Simulation summary

Compound & Symmetry & System & Functional & Remark & Result \\
\hline
a-In–Ga–Zn–O with cation ratio In:Ga:Zn = 10:1:1 & - & Zn atom (bonded to 4 O; 3.79 Å from the defect) at an O vacancy (charge 0; the missing O was bonded to 2 In and 1 Ga; nearest metals In at 1.7 Å, In at 1.8 Å, Ga at 2.2 Å, In at 3.6 Å and Zn at 3.8 Å) & LAK on r2SCAN geometries & such values missed their lab check; a learned potential made the glass; it may ionize in a larger cell & C_Q(⁶⁷Zn) 31.1 MHz \\
a-In–Ga–Zn–O with cation ratio In:Ga:Zn = 5:1:3 & - & O atom (bonded to 2 In and 2 Zn; 3.24 Å from the defect) at an O vacancy holding one H (charge +1; as H on metal; the missing O was bonded to 3 In and 1 Ga; nearest metals Ga at 1.8 Å, In at 2.2 Å, In at 2.3 Å, In at 2.3 Å and In at 3.4 Å) & r²SCAN & not checked against measurements; a learned potential made the glass; without the cell's charged background, about 0.2 eV higher per unit of positive charge; with the core hole its sign may differ & initial-state O 1s core-level binding energy shift relative to the O average in the defect-free film -0.12 eV; initial-state O 1s core-level shift (CLS) from the same atom's binding energy in the pristine structure 0.07 eV \\
surface reaction CH$_{3}$C_ads → CH$_{2}$C_ads + H_ads on single-crystal W(110) & - & - & rev-vdW-DF2 & - & breaking C-H bond distance at the TS 1.57 Å; abs(ν$_{imag}$) at the TS, rigid slab 942 cm^-1; q$_{ads}$(TS), net Bader charge -1.10 e; zero-point vibrational energy correction to the forward reaction barrier -0.13 eV \\
SiH$_{4}$ on tetragonal WSi$_{2}$(112) with Si termination & - & - & r2SCAN+rVV10//rev-vdW-DF2 & the same calculation in rev-vdW-DF2 missed its lab check on binding energies & harmonic free energy of adsorption at 10 Pa and 200 °C 0.69 eV; harmonic free energy of adsorption at 10 Pa and 300 °C 0.86 eV; harmonic free energy of adsorption at 10 Pa and 400 °C 1.04 eV \\
bare, unpassivated (110) RuAl & - & C atom (bonded to 3 C and Ru) of intact adsorbed Ru(EtCp)2, at a coverage of 1.00/nm² & PBEsol ΔSCF on r2SCAN+rVV10 geometries & not checked against measurements; partly dissociated, with a bond stretched by over 18%; at best metastable, as a reacted form is lower & core-level C 1s binding-energy shift (relative to C bonded to 3 C and Ru in gaseous Ru(EtCp)2, after adding the adsorbate-free surface's work function) -0.57 eV \\
ScF$_{3}$(100) slab at its fivefold-coordinated site & - & reaction Sc* + 3 F* + PMe3(g) → Sc vacancy + ScF3(PMe3)(g) at a top Sc atom (originally bonded to 5 F), simulation cell with a 1.62 nm² cross-section parallel to the surface & r2SCAN+rVV10 & not checked against measurements; the vacancy's form may be peculiar to r2SCAN+rVV10 & ΔE$_{overall}$ per atom removed 4.04 eV \\
Cl-terminated Si$_{0.5}$Ge$_{0.5}$(100)-(2×1) (one Cl per dimer atom) & - & recoil ejection of Cl from the surface, kick 25° from the outward normal at a random open azimuth to the Cl atom, which has 1 Cl-Ge bond to the surface and is outermost, 1.22 nm² cell at 0 K, one trajectory after a recoil of 4.577 eV & r2SCAN molecular dynamics & - & normal component of the Cl kinetic energy after 12.35 fs 2.90 eV; normal component of the Cl kinetic energy after 27.36 fs 1.71 eV; normal component of the Cl kinetic energy after 45.75 fs 0.90 eV; normal component of the Cl kinetic energy after 72.04 fs 0.51 eV; normal component of the Cl kinetic energy after 102.73 fs 0.38 eV; normal component of the Cl kinetic energy after 142.47 fs 0.32 eV \\
gaseous SiMe2(NHSiMe3) & - & name: dimethyl(trimethylsilylamido)silicon & ωB97X-D3(BJ) & - & Si–C distance (center to ligand) 1.882 Å; Si–N distance (center to ligand) 1.732 Å; C-Si-C angle (at the central atom) 110 degrees; C-Si-N angle (at the central atom) 109 degrees \\
isolated neutral Li–Se atom pair & - & collision treated classically, repulsive wall only, lowest state found, as a function of relative translational energy & scalar-relativistic r2SCAN & not checked against measurements & momentum-transfer cross section at 100 eV 1.76 Å²; momentum-transfer cross section at 300 eV 0.901 Å²; momentum-transfer cross section at 1000 eV 0.359 Å²; momentum-transfer cross section at 3000 eV 0.134 Å² \\
hydrolytic scission of the Si–O linkage of Si(NH$_{2}$)(OH)$_{2}$-OSiH$_{3}$, a molecular model of silicon oxynitride, facilitated by H$_{3}$PO$_{4}$ in aqueous medium & - & 3 additional explicit water molecules, 1 M etchant, associative mechanism & PBE0-D3(BJ)/SMD//B3LYP-D4 & this method missed its lab check & relative Gibbs energy of the post-reaction complex (25 °C, separated reactants as zero) 11.1 kJ/mol \\
clean α-Al$_{2}$O$_{3}$(0001) slab & - & O atom (bonded to H and C; donating an H bond to O) of intact adsorbed hexafluoroacetylacetone (enol), at a coverage of 0.73/nm² & PBEsol ΔSCF on r2SCAN+rVV10 geometries & its lab check passed, but had no case like this; at best metastable, as a reacted form is lower; a bond of the surface opens & E$_{B}$(O 1s) (adsorbate-free surface E$_{vac}$ = 0, calibrated to one experimental line) 538.69 eV; XPS chemical shift of O 1s from the substrate component 3.22 eV \\
a-In–Ga–Zn–O with cation ratio In:Ga:Zn = 1:1:2 & - & O atom (bonded to 2 In and 1 Ga; 2.62 Å from the defect) at an O vacancy holding two H (charge +2; as one H on metal and a hydroxyl; the missing O was bonded to 3 In and 1 Zn; nearest metals Zn at 1.9 Å, In at 2.0 Å, In at 2.3 Å, In at 2.9 Å and Zn at 3.7 Å) & HSE06 on r2SCAN geometries & such values missed their lab check; a learned potential made the glass & ¹⁷O quadrupolar coupling constant C_Q 6.14 MHz \\
CH$_{2}$NC(ads) → CHNC(ads) + H(ads) on CoSi(100) with mixed Co/Si termination & - & - & rev-vdW-DF2 & - & breaking C-H bond distance at the TS 1.71 Å; abs(ν$_{imag}$) at the TS, rigid slab 654 cm^-1; q$_{ads}$(TS), net Bader charge -1.05 e; zero-point vibrational energy correction to the forward reaction barrier -0.14 eV \\
gas-phase reaction NbCl5 + H2O → NbCl4(OH) + HCl & - & - & ωB97M-V//PBE0-D3(BJ) & not checked against measurements; the barrier from the reactants' complex may be much higher & apparent enthalpy barrier of the single step at 298 K, relative to infinitely separated reactants 12.2 kJ/mol; G$_{TS}$ − ΣG(separated reactants) at 298 K and 1 bar, one step 54 kJ/mol; G$_{TS}$ − ΣG(separated reactants) at 500 K and 1 bar, one step 83 kJ/mol; G$_{TS}$ − ΣG(separated reactants) at 700 K and 1 bar, one step 111 kJ/mol \\
the aqueous cleavage of the Si-O bond of Si(CH3)2(OH)-OH (a cluster model of a low-k organosilicate) by HF & - & 3 further explicit waters, etchant at 1 mol/L, an alternative to the lowest path found, direct path with no adduct & ωB97M-V/C-PCM//B3LYP-D4 & this method missed its lab check & Gibbs free energy barrier at 25 °C (largest rise from the reactants or any preceding minimum) 109.9 kJ/mol \\
gas-phase reaction WCl5(NH2) → WCl4(NH2) + Cl & - & - & PBE0-D3(BJ) & - & bond dissociation energy at 298 K (as an enthalpy) 191.1 kJ/mol; reaction entropy at 298 K and 1 bar 141 J/(mol K) \\
a-SiCN:H with 39 at.% H (modeled as Si$_{36}$N$_{22}$C$_{28}$H$_{54}$) & - & reaction Si-H + HBr → Si-Br + H2 of one molecule with one Si-H bond, one site selected for low TS energy, d(Si–H) = 1.5 Å, attacked Si with 1 H, 2 N and 1 C neighbors, leaving H with 1 Si & PBE0-D3(BJ) on r2SCAN+rVV10 geometries & the glass is a bond-switching model & calculated supercell bandgap at the Γ point prior to insertion of the molecule 5.49 eV; calculated Γ-point band gap of the supercell in the pre-reaction complex 5.54 eV; calculated band gap E$_{g}$ at Γ for the transition structure 4.75 eV; calculated Γ–Γ gap of the periodic cell in the product configuration 5.53 eV \\
WC & P$\bar{6}$m2, hexagonal & randomly placed Cl atoms on C sites, 11.8 defects per 100 lattice sites, i.e. 24% of the C sublattice, static lattice, directionally averaged & LDA + Kubo-Greenwood on PBEsol geometries & not checked against measurements & residual resistivity ρ$_{0}$ 112 μΩ cm; specific residual resistivity of the defects ρ$_{0}$/c 9.5 μΩ cm per % of sites \\
CH$_{3}$CH$_{2}$CH$_{3}$(a) → CH$_{3}$CH$_{2}$CH$_{2}$(a) + H(a) on the Si-terminated (112) face of the tetragonal polymorph of MoSi$_{2}$ & - & - & r2SCAN+rVV10//rev-vdW-DF2 & the same calculation in rev-vdW-DF2 missed its lab check & E$_{a}$ from the adsorbed reactant 1.33 eV; E$_{TS}$ relative to the gas-phase reactant 1.01 eV \\
gaseous CF3SF5 & - & name: trifluoromethylsulfur pentafluoride & binary-encounter-Bethe (BEB) theory on Hartree-Fock orbitals with an ωB97M-V threshold & not checked against measurements; its ionization threshold is unsure & electron energy at the peak of the ionisation cross section 130 eV \\
gas-phase reaction Sr(dmap)2 + H2O → Sr(OH)(dmap) + Hdmap & - & dmap: 1-dimethylamino-2-propoxo & PBE0-D3(BJ) & not checked against measurements; the saddle lies below the separated products; the reactants first form a complex; the barrier from the reactants' complex may be much higher & apparent enthalpy barrier of the single step at 298 K, relative to infinitely separated reactants -95.2 kJ/mol; ΔS‡ (298 K, 1 bar), one step, relative to separated reactants -138 J/(mol K) \\
Ir(111) surface with a 1/4 ML (2×2) oxygen overlayer in fcc hollow sites & - & surface Ir atom (bonded to 9 Ir, and to C of the adsorbate; 1.1 Å below the adsorbate-free surface's top heavy atom; one of 2 alike) beside reacted W(CO)6 (split into C4O4W (on Ir and O) and 2 × CO (on Ir)), at a coverage of 0.98/nm² & r2SCAN on r2SCAN+rVV10 geometries & other products may be lower & atoms-in-molecules (AIM) charge on Ir in the ground state 0.11 e; net Bader charge of the core-ionized iridium atom, core-hole charge included -0.06 e \\
oxidation of the In–As bond in the InAs cluster model In(OH)$_{2}$(H$_{2}$O)-AsH$_{2}$ by HO$_{2}$⁻ in water & - & explicit solvation by 3 extra waters, 1 molar etchant, oxidation in more than one elementary step & ωB97M-V/C-PCM//B3LYP-D4 & this method missed its lab check; probably too high, as this functional overestimates saddles with a long O-O bond; the metal has fewer neighbors than in many solids, so may react far more easily than its film; the metal may hold too few waters; ωB97M-V's barriers on metals are below measured ones & Gibbs free energy barrier at 25 °C (largest rise from the reactants or any preceding minimum) 119.6 kJ/mol; decadic logarithm of the Eyring–Polanyi rate per bond in s⁻¹ at 25 °C with etchant at 1 mol dm⁻³ -8.2 \\
gaseous CMe & - & name: methylcarbon & ωB97M-V//ωB97X-D3(BJ) & - & cation energy change on optimisation from the neutral molecule's geometry -0.21 eV; anion energy change on optimisation from the neutral molecule's geometry -0.30 eV \\
process InCl$_{2}$(OH$_{2}$)(g) + e⁻ → InCl(OH$_{2}$)(g) + Cl⁺(g) + 2e⁻ & - & - & r2SCAN-D4//ωB97X-D3(BJ) & not checked against measurements & thermochemical onset at 0 K 15.34 eV \\
cyclo[CCCH$_{2}$CH$_{2}$CHCHCH$_{2}$CH]* + * → cyclo[CCCH$_{2}$CH$_{2}$CCHCH$_{2}$CH]* + H* over Ru(0001) & - & - & rev-vdW-DF2 & not checked against measurements & ΔE of reaction with adsorbates at infinite separation -0.15 eV \\
unsupported 2-cation-layer ZrO$_{2}$ (010) slab cleaved from the centrosymmetric orthorhombic Pbcn phase & - & indexed with a = 5.0 Å, b = 5.6 Å, c = 5.2 Å, no adsorbates & r2SCAN+rVV10 & not checked against measurements; the Pbcn crystal isn't quite a minimum; the film left that phase as it relaxed, and what it became depends on the search & average bond distance in metal layer 1 counting inward from the surface (mean of top and bottom) 2.032 Å \\
gas-phase dissociative ionization e⁻ + TiMe4 → TiMe3⁺ + CH3 + 2 e⁻ & - & - & B2GP-PLYP-D3(BJ)//ωB97X-D3(BJ) & not checked against measurements & thermochemical onset at 0 K 9.59 eV \\
isolated neutral He–Se atom pair & - & head-on approach along the lowest potential curve found, at the stated c.m. energy & scalar-relativistic CCSD(T) & not checked against measurements & apsis of the collision at 1 eV 1.926 Å; apsis of the collision at 3 eV 1.341 Å; apsis of the collision at 10 eV 1.036 Å; apsis of the collision at 30 eV 0.818 Å; apsis of the collision at 100 eV 0.593 Å; apsis of the collision at 300 eV 0.3943 Å \\
an isolated pair of neutral Mg and Pb atoms & - & lowest electronic state found, relative to the separate atoms & scalar-relativistic r2SCAN & not checked against measurements & pair interaction energy at an interatomic distance of 0.25 Å 9308.2 eV; pair interaction energy at an interatomic distance of 0.3 Å 5987.7 eV; pair interaction energy at an interatomic distance of 0.35 Å 4047.2 eV; pair interaction energy at an interatomic distance of 0.4 Å 2835.5 eV; pair interaction energy at an interatomic distance of 0.45 Å 2030.8 eV; pair interaction energy at an interatomic distance of 0.5 Å 1479.6 eV \\
gaseous P(NH2) & - & name: amidophosphorus & CCSD(T)//ωB97X-D3(BJ) & not checked against measurements; a ground state's spin is unsure & ionisation energy (vertical) 7.70 eV; AIE 7.47 eV; VEA 0.52 eV; adiabatic EA 0.57 eV \\
surface-bound CHNH$_{2}$ on (001)-oriented, Mo/N-terminated beta-phase Mo$_{2}$N & - & - & RPBE//rev-vdW-DF2 & the same calculation in rev-vdW-DF2 missed its lab check & formation energy relative to CH$_{4}$(g), NH$_{3}$(g) and H$_{2}$(g) 1.49 eV \\